orthorhombic scandium gallium nitride Sc2GaN3 (space group #71) | PET-OMat-S (machine-learned potential) | volume: 11.0 Å³ per atom
tetragonal SnCsBrICl (space group #123), superlattice with 1/1 periodicity | DFT-PBEsol | density: 4.114 g/cm³ | mean distance to the nearest neighbour: 3.105 Å | lattice constant a: 5.884 Å | lattice constant c: 11.51 Å | mean distance from I to its 2 nearest neighbours: 2.942 Å | mean distance from Cl to its 2 nearest neighbours: 2.942 Å
vanadium sulfide VS2, atomically thin sheet | DFT (LDA) | net magnetic moment: 0.00 μB per atom
molybdenum selenide MoSe2, atomically thin sheet, double layer, interlayer rotation 180°, Se–Se eclipsed across the interface | rev-vdW-DF2 | calculated band gap: 1.41 eV
indium telluride InTe, atomically thin sheet | optB86b-vdW | ionization potential: 5.62 eV
Bi2SeTe2, atomically thin sheet, 2L, parallel, top-layer Te over bottom-layer Bi | vdW-DF-cx | electron affinity: 4.53 eV
In2GaAlAs2P2 (space group Cm), 4 + 4 superlattice | DFT-PBEsol | volume: 24.0 Å³ per atom
tetragonal Pb4GeCSn2 (space group #115), superlattice with 2/2 periodicity | DFT-PBEsol (remark: doubtful: differences from other cells or methods may come from unequal k-meshes, smearings or other settings) | lattice constant a: 4.235 Å | lattice constant c: 27.63 Å | mean distance from Ge to its 4 nearest neighbours: 2.711 Å | mean distance from C to its 4 nearest neighbours: 2.421 Å
tetragonal AgIr intermetallic (space group #123), superlattice with 1/1 periodicity | DFT-PBE | Drude plasma energy (mean over directions): 7.093 eV | Drude plasma energy (in the basal plane): 8.092 eV | Drude plasma energy (along c): 4.470 eV | resistivity times mean free path, ρλ (mean over directions): 5.061 10⁻¹⁶ Ω m² | resistivity times mean free path, ρλ (in the basal plane): 4.003 10⁻¹⁶ Ω m² | resistivity times mean free path, ρλ (along c): 10.72 10⁻¹⁶ Ω m²
tantalum sulfide TaS2, atomically thin sheet, parallel-stacked bilayer with S directly above non-interfacial S | r2SCAN+rVV10 | density of states within about 0.2 eV of the Fermi level: 0.515 states/eV per atom
monoclinic Pb2Cd2SSeTe2 (space group #6), superlattice with 1/1 periodicity | DFT-PBE | formation energy: -0.39 eV per atom
VPO3, atomically thin sheet | hybrid DFT (HSE06) (remark: doubtful: a missing or small moment may come from starting with too little spin, or none) | calculated smallest direct gap: 0.729 eV
TaNbW2Ge2Si6 (space group Pc), 2 + 2 superlattice | DFT (LDA) (remark: doubtful: it includes the strain energy of another functional's geometry) | formation energy: -0.39 eV per atom
In2AlGaN2As2 (space group Pmm2), 2 + 2 superlattice | DFT-PBE | density: 5.486 g/cm³ | mean distance to the nearest neighbour: 2.182 Å | lattice constant a: 3.502 Å | lattice constant b: 3.941 Å | lattice constant c: 22.12 Å | mean distance from Ga to its 2 nearest neighbours: 2.036 Å
trigonal Ni3SeS (space group #143), superlattice with 3/3 periodicity | DFT-PBEsol | density of states within about 0.4 eV of the Fermi level: 0.474 states/eV per atom
tetragonal lithium copper titanium sulfide Li2Cu2TiS4 (space group #121), superlattice with 1/1 periodicity | DFT (r2SCAN) (remark: doubtful: it includes the strain energy of another functional's geometry) | formation energy: -1.07 eV per atom